Relaxed structures from a DFT study of Al(dmap) adsorbed on Al-terminated NiAl(100)

They can include metastable forms and reference structures, such as a clean host or a free molecule. Learned potentials proposed many of the starting structures, and made any amorphous part.

A slab (Al49C5H12NNi36O), relaxed in rev-vdW-DF2 with the first 48 atoms held:
104
Lattice="10.3862 0 0 -3.9947 9.5872 0 0 0 27.5" pbc="T T F"
Al 1.997 0.4 6
Al 5.992 1.198 6
Al -0.399 1.997 6
Al 3.595 2.796 6
Al 7.59 3.595 6
Al 1.198 4.394 6
Al 5.193 5.193 6
Al -1.198 5.992 6
Al 2.796 6.791 6
Al 6.791 7.59 6
Al 0.399 8.389 6
Al 4.394 9.188 6
Ni 0 0 7.44
Ni 3.995 0.799 7.44
Ni 7.989 1.598 7.44
Ni 1.598 2.397 7.44
Ni 5.593 3.196 7.44
Ni -0.799 3.995 7.44
Ni 3.196 4.794 7.44
Ni 7.19 5.593 7.44
Ni 0.799 6.392 7.44
Ni 4.794 7.19 7.44
Ni -1.598 7.989 7.44
Ni 2.397 8.788 7.44
Al 1.997 0.4 8.881
Al 5.992 1.198 8.881
Al -0.399 1.997 8.881
Al 3.595 2.796 8.881
Al 7.59 3.595 8.881
Al 1.198 4.394 8.881
Al 5.193 5.193 8.881
Al -1.198 5.992 8.881
Al 2.796 6.791 8.881
Al 6.791 7.59 8.881
Al 0.399 8.389 8.881
Al 4.394 9.188 8.881
Ni 0 0 10.321
Ni 3.995 0.799 10.321
Ni 7.989 1.598 10.321
Ni 1.598 2.397 10.321
Ni 5.593 3.196 10.321
Ni -0.799 3.995 10.321
Ni 3.196 4.794 10.321
Ni 7.19 5.593 10.321
Ni 0.799 6.392 10.321
Ni 4.794 7.19 10.321
Ni -1.598 7.989 10.321
Ni 2.397 8.788 10.321
Al 7.593 3.608 11.749
Al 5.189 5.202 11.749
Al 2.005 0.401 11.783
Al 5.98 1.182 11.762
Al -0.402 2.011 11.765
Al 3.58 2.773 11.763
Al 1.196 4.396 11.784
Al -1.183 5.987 11.785
Al 2.788 6.785 11.782
Al 6.806 7.597 11.766
Al 0.422 8.385 11.77
Al 4.376 9.193 11.769
Ni 5.576 3.202 13.149
Ni 7.958 1.64 13.176
Ni 3.232 4.742 13.213
Ni 7.188 5.62 13.177
Ni 4.792 7.2 13.212
Ni -1.537 7.987 13.221
Ni 6.385 9.583 13.16
Ni 3.987 0.763 13.26
Ni 1.572 2.4 13.271
Ni -0.808 3.985 13.274
Ni 0.786 6.406 13.29
Ni 2.421 8.782 13.318
Al 5.999 1.264 14.594
Al -0.449 1.971 14.628
Al 3.612 2.76 14.626
Al 7.538 3.611 14.611
Al 1.218 4.405 14.632
Al 5.222 5.176 14.605
Al 2.843 6.73 14.611
Al 4.418 9.236 14.633
Al 1.919 0.41 14.67
Al -1.26 5.929 14.7
Al 6.72 7.593 14.653
Al 0.485 8.412 14.675
Al -1.743 7.932 16.332
O 0.12 8.279 16.524
H 2.545 9.352 17.259
H 4.184 0.505 17.533
C 0.453 9.028 17.707
H 1.988 0.846 18.09
C 1.925 8.908 18.051
H -3.549 9.56 18.145
H 2.211 7.85 18.16
N -1.839 8.333 18.374
C 1.448 0.033 18.591
H 6.801 7.191 18.687
C -0.417 8.42 18.81
H -2.06 6.289 18.881
H -0.063 7.392 18.989
H 2.139 9.441 18.991
C -2.56 7.247 19.078
H 1.371 0.239 19.673
H -0.338 8.991 19.752
H -2.587 7.442 20.164

A slab (Al49C5H12NNi36O), relaxed in rev-vdW-DF2 with the first 48 atoms held:
104
Lattice="10.3862 0 0 -3.9947 9.5872 0 0 0 27.5" pbc="T T F"
Al 1.997 0.4 6
Al 5.992 1.198 6
Al -0.399 1.997 6
Al 3.595 2.796 6
Al 7.59 3.595 6
Al 1.198 4.394 6
Al 5.193 5.193 6
Al -1.198 5.992 6
Al 2.796 6.791 6
Al 6.791 7.59 6
Al 0.399 8.389 6
Al 4.394 9.188 6
Ni 0 0 7.44
Ni 3.995 0.799 7.44
Ni 7.989 1.598 7.44
Ni 1.598 2.397 7.44
Ni 5.593 3.196 7.44
Ni -0.799 3.995 7.44
Ni 3.196 4.794 7.44
Ni 7.19 5.593 7.44
Ni 0.799 6.392 7.44
Ni 4.794 7.19 7.44
Ni -1.598 7.989 7.44
Ni 2.397 8.788 7.44
Al 1.997 0.4 8.881
Al 5.992 1.198 8.881
Al -0.399 1.997 8.881
Al 3.595 2.796 8.881
Al 7.59 3.595 8.881
Al 1.198 4.394 8.881
Al 5.193 5.193 8.881
Al -1.198 5.992 8.881
Al 2.796 6.791 8.881
Al 6.791 7.59 8.881
Al 0.399 8.389 8.881
Al 4.394 9.188 8.881
Ni 0 0 10.321
Ni 3.995 0.799 10.321
Ni 7.989 1.598 10.321
Ni 1.598 2.397 10.321
Ni 5.593 3.196 10.321
Ni -0.799 3.995 10.321
Ni 3.196 4.794 10.321
Ni 7.19 5.593 10.321
Ni 0.799 6.392 10.321
Ni 4.794 7.19 10.321
Ni -1.598 7.989 10.321
Ni 2.397 8.788 10.321
Al 1.99 0.404 11.745
Al 0.403 8.396 11.746
Al 6.002 1.201 11.783
Al -0.407 1.994 11.779
Al 3.611 2.804 11.768
Al 7.612 3.596 11.77
Al 1.188 4.398 11.772
Al 5.202 5.204 11.787
Al -1.209 5.973 11.763
Al 2.796 6.8 11.769
Al 6.776 7.564 11.762
Al 4.389 9.189 11.782
Ni -1.612 7.99 13.148
Ni 3.98 0.81 13.158
Ni 1.598 2.395 13.21
Ni 5.649 3.224 13.225
Ni 3.207 4.782 13.182
Ni 0.771 6.431 13.18
Ni -3.964 9.535 13.202
Ni 7.973 1.612 13.267
Ni -0.768 3.988 13.32
Ni 7.189 5.555 13.279
Ni 4.767 7.206 13.286
Ni 2.383 8.783 13.262
Al 2.021 0.373 14.61
Al -0.353 1.927 14.606
Al 1.232 4.433 14.627
Al -1.185 6.051 14.598
Al 2.742 6.775 14.626
Al 6.814 7.567 14.614
Al 0.352 8.407 14.616
Al 4.4 9.215 14.639
Al 5.918 1.159 14.669
Al 3.53 2.768 14.654
Al 7.685 3.595 14.673
Al 5.117 5.235 14.703
Al 5.438 3.207 16.331
O 7.296 3.586 16.519
H -0.44 3.543 17.255
H 8.059 1.953 17.55
C 7.891 3.039 17.71
C -1.184 3.722 18.046
H 6.168 0.802 18.094
H -1.327 4.809 18.144
H 4.408 1.008 18.158
N 5.508 2.804 18.375
C 5.357 1.344 18.598
H 3.456 3.18 18.689
C 6.853 3.277 18.809
H 4.512 4.604 18.877
H -0.78 3.323 18.991
H 6.783 4.364 18.975
C 4.423 3.528 19.078
H 5.371 1.128 19.681
H 7.145 2.791 19.757
H 4.474 3.342 20.164

A slab (Al49C5H12NNi36O), relaxed in rev-vdW-DF2 with the first 48 atoms held:
104
Lattice="10.3862 0 0 -3.9947 9.5872 0 0 0 27.5" pbc="T T F"
Al 1.997 0.4 6
Al 5.992 1.198 6
Al -0.399 1.997 6
Al 3.595 2.796 6
Al 7.59 3.595 6
Al 1.198 4.394 6
Al 5.193 5.193 6
Al -1.198 5.992 6
Al 2.796 6.791 6
Al 6.791 7.59 6
Al 0.399 8.389 6
Al 4.394 9.188 6
Ni 0 0 7.44
Ni 3.995 0.799 7.44
Ni 7.989 1.598 7.44
Ni 1.598 2.397 7.44
Ni 5.593 3.196 7.44
Ni -0.799 3.995 7.44
Ni 3.196 4.794 7.44
Ni 7.19 5.593 7.44
Ni 0.799 6.392 7.44
Ni 4.794 7.19 7.44
Ni -1.598 7.989 7.44
Ni 2.397 8.788 7.44
Al 1.997 0.4 8.881
Al 5.992 1.198 8.881
Al -0.399 1.997 8.881
Al 3.595 2.796 8.881
Al 7.59 3.595 8.881
Al 1.198 4.394 8.881
Al 5.193 5.193 8.881
Al -1.198 5.992 8.881
Al 2.796 6.791 8.881
Al 6.791 7.59 8.881
Al 0.399 8.389 8.881
Al 4.394 9.188 8.881
Ni 0 0 10.321
Ni 3.995 0.799 10.321
Ni 7.989 1.598 10.321
Ni 1.598 2.397 10.321
Ni 5.593 3.196 10.321
Ni -0.799 3.995 10.321
Ni 3.196 4.794 10.321
Ni 7.19 5.593 10.321
Ni 0.799 6.392 10.321
Ni 4.794 7.19 10.321
Ni -1.598 7.989 10.321
Ni 2.397 8.788 10.321
Al 2.014 0.421 11.763
Al 6.003 1.181 11.766
Al -0.399 1.999 11.783
Al 3.594 2.792 11.784
Al 7.601 3.582 11.784
Al 1.183 4.391 11.765
Al 5.19 5.179 11.765
Al -1.211 5.983 11.751
Al 2.785 6.806 11.769
Al 6.782 7.587 11.752
Al 0.409 8.407 11.762
Al 4.399 9.194 11.779
Ni 5.611 3.147 13.211
Ni 3.19 4.809 13.168
Ni 7.162 5.577 13.181
Ni 0.749 6.402 13.171
Ni 4.781 7.185 13.22
Ni -1.609 8 13.157
Ni -3.931 9.57 13.211
Ni 4.025 0.825 13.265
Ni 7.983 1.601 13.276
Ni 1.589 2.423 13.269
Ni -0.795 4.001 13.28
Ni 2.416 8.771 13.306
Al 2.037 0.4 14.622
Al 6.018 1.123 14.649
Al -0.398 1.97 14.633
Al 1.2 4.452 14.632
Al -1.231 6.029 14.608
Al 2.755 6.762 14.645
Al 6.817 7.565 14.605
Al 0.352 8.355 14.588
Al 4.471 9.168 14.611
Al 3.551 2.873 14.682
Al 7.62 3.664 14.7
Al 5.162 5.247 14.654
Al 5.598 3.332 16.344
O 5.963 1.469 16.5
H 4.528 0.109 17.131
C 5.318 0.752 17.572
H 2.732 8.712 17.563
H 3.567 1.912 18.089
H 3.363 4.144 18.237
C 2.326 9.442 18.28
N 5.223 3.147 18.364
C 4.598 1.795 18.457
H 7.163 0.419 18.705
H 7.232 2.542 18.681
H 4.738 5.173 18.712
C 4.279 4.183 18.843
H 6.894 4.253 19.028
C 6.5 3.232 19.114
H 1.825 8.886 19.087
H 4.562 1.468 19.512
H 4.037 4.023 19.907
H 6.337 2.986 20.178
